Computed values

When V_{Bi} (q = 0) in BaCaBiBr (space group R-3m, No. 166) (32-atom supercell) is calculated with DFT (PBEsol), the total spin moment per cell is 1 μB and the maximum local spin moment is 0.047 μB.

When S_{F} (site 3 of 3) in SrGaF5 (space group C2/c, No. 15) (1/20 substitution) is calculated with r2SCAN+D3(BJ), the total spin moment per cell is 1 μB and the maximum local spin moment is 0.637 μB.

When Zn substituting for Tl in BaTl2S2 (space group R-3m) (1 in 14) is calculated with rVV10, the total spin moment per cell is 1 μB and the maximum local spin moment is 0.135 μB.

When V_{K} (q = 0) in KMnF2Cl2 (space group C2/m, No. 12) (24-atom supercell) is calculated with BEEF-vdW (remark: not the ground state), the total spin moment per cell is 15 μB and the maximum local spin moment is 3.514 μB.

When S_{Hg} (q = 0) (next to 2 Cl) in K2Hg2SO3Cl4 (space group P21/m, No. 11) (24-atom supercell) is calculated with SCAN+rVV10, the total spin moment per cell is 2 μB and the maximum local spin moment is 0.872 μB.

When Bi_{Se} in MgCd2SSe2 (space group Cmc21, No. 36) (1/12 substitution) is calculated with SCAN0, the total spin moment per cell is 1 μB and the maximum local spin moment is 0.339 μB.

We ran r2SCAN+D3(BJ) on V_{I} (q = 0) in YHBrI (space group P-6m2, No. 187) (32-atom supercell) and found that its total spin moment per cell is 1.002 μB and its maximum local spin moment is 0.144 μB.

We ran DFT (PBEsol) on Zn_{i} (q = 0) in ordered Cd0.75Zn0.25S (space group R3m, No. 160) (32-atom supercell) (remark: doubtful) and found that its total spin moment per cell is 0.206 μB and its maximum local spin moment is 0.047 μB.

We ran r2SCAN meta-GGA on Rh_{Ni} in L12 Ni3Fe (space group Pm-3m, No. 221) (1/24 substitution) (remark: doubtful) and found that its total spin moment per cell is 42.05 μB.

When V_{As} (q = 0) (site 5 of 7) in ordered In0.5Al0.5P0.125As0.875 (space group R3m, No. 160) (48-atom supercell) is calculated with DFT (PBEsol) (remark: doubtful: the moment doesn't fit the electron count, so bands are partly filled on this k-mesh), the total spin moment per cell is 0.506 μB and the maximum local spin moment is 0.045 μB.

When Zr_{Pt} in half-Heusler TiPtGe (1/8 substitution) is calculated with HSE06 hybrid DFT, the total spin moment per cell is 4 μB and the maximum local spin moment is 0.685 μB.

We ran PBEsol+SOC on Ta_{Lu} in scheelite-type lutetium orthovanadate (space group I41/a, No. 88) (1/4 substitution) and found that its total spin moment per cell is 1.989 μB, its maximum local spin moment is 0.795 μB and its largest absolute orbital contribution to an atom's magnetic moment is 0.014 μB.

We ran TASK on Pd substituting for Al in MgAl2O4 spinel (space group Fd-3m) (1 in 16) and found that its total spin moment per cell is 0.994 μB and its maximum local spin moment is 0.592 μB.

We ran DFT-LDA on Ir_{Ru} in CaRuO4 (space group I41/amd, No. 141) (1/8 substitution) and found that its total spin moment per cell is 1 μB and its maximum local spin moment is 0.910 μB.

When Sb substituting for Te (next to 1 Ga and 2 In) in a sheet of In2Ga4Te3S3 (16.7% Sb) is calculated with TASK (remark: doubtful), the total spin moment per cell is 0.333 μB and the maximum local spin moment is 0.048 μB.

We ran HSE03 on Nb_{i} (q = 0) in VNbMo2O10 (space group P4mm, No. 99) (28-atom supercell) and found that its total spin moment per cell is 3 μB and its maximum local spin moment is 1.423 μB.

When K_{Ba} in barium indate (space group C2/m, No. 12) (K doping level: 25%) is calculated with HLE17, the total spin moment per cell is 1.004 μB and the maximum local spin moment is 0.484 μB.

We ran r2SCAN meta-GGA on Cd_{Mn} (site 1 of 2) in CoMn2TiO6 (space group R3, No. 146) (1/8 substitution) and found that its total spin moment per cell is 19 μB and its maximum local spin moment is 4.347 μB.

When Li substituting for Zn (site 1 of 3) in MgZnSSe (space group Cm) (1 in 9) is calculated with HSE06 hybrid DFT (remark: doubtful), the total spin moment per cell is 0.254 μB and the maximum local spin moment is 0.038 μB.

We ran r2SCAN+rVV10 on Co_{W} in wolframite-type magnesium tungsten oxide (Co doping level: 12.5%) and found that its total spin moment per cell is 3 μB and its maximum local spin moment is 1.413 μB.

When Li_{i} (q = 0) in Ba2UNiO6 (space group Fm-3m, No. 225) (40-atom supercell) is calculated with MS0, the total spin moment per cell is 9 μB and the maximum local spin moment is 1.647 μB.

We ran r2SCAN+rVV10 on Ni substituting for Cr (site 1 of 2) in ScVCr2O6 (space group R3) (1 in 8) and found that its total spin moment per cell is 16 μB and its maximum local spin moment is 2.528 μB.

We ran DFT (PBEsol) on Re substituting for Ga in hexagonal InGaO3 (space group P63/mmc) (25% Re) (remark: doubtful) and found that its total spin moment per cell is 0.369 μB and its maximum local spin moment is 0.271 μB.

We ran TASK on V_{Cl} (q = 0) (site 2 of 2) in RbYIn2Cl6 (space group R3, No. 146) (30-atom supercell) and found that its total spin moment per cell is 1 μB and its maximum local spin moment is 0.263 μB.

We ran r2SCAN+D3(BJ) on V_{Tl} (q = 0) in Rb2KTlI4 (space group P2/m, No. 10) (32-atom supercell) and found that its total spin moment per cell is 1 μB and its maximum local spin moment is 0.095 μB.

We ran DFT (PBEsol) on Bi_{Ca} in rock-salt quicklime (space group Fm-3m, No. 225) (1/16 substitution) (remark: doubtful: the moment doesn't fit the electron count, so bands are partly filled on this k-mesh) and found that its total spin moment per cell is 0.778 μB and its maximum local spin moment is 0.139 μB.

When Na_{In} in zinc-blende indium(III) arsenide (1/16 substitution) is calculated with TM (remark: doubtful: the moment doesn't fit the electron count, so bands are partly filled on this k-mesh), the total spin moment per cell is 0.889 μB and the maximum local spin moment is 0.068 μB.

We ran r2SCAN+D3(BJ) on V_{Mg} (q = 0) in BaMgPF (space group P4/nmm, No. 129) (64-atom supercell) and found that its total spin moment per cell is 2 μB and its maximum local spin moment is 0.258 μB.

When Ga_{Mn} (site 2 of 2) in alpha-manganese molybdate (space group C2/m, No. 12) (1/4 substitution) is calculated with TASK (remark: not the ground state), the total spin moment per cell is 16 μB and the maximum local spin moment is 4.554 μB.

We ran DFT (PBEsol) on Mo substituting for Sr in SrSiO3 (space group Pm-3m) (1 in 7) and found that its total spin moment per cell is 4 μB and its maximum local spin moment is 3.098 μB.

When Rh_{Si} in tetragonal silicon disulfide (1/8 substitution) is calculated with TPSS, the total spin moment per cell is 1 μB and the maximum local spin moment is 0.465 μB.

When Ag_{Zn} in Mg5ZnO6 (space group P4/mmm, No. 123) (1/4 substitution) is calculated with r2SCAN meta-GGA (remark: doubtful: the moment doesn't fit the electron count, so bands are partly filled on this k-mesh), the total spin moment per cell is 0.750 μB and the maximum local spin moment is 0.288 μB.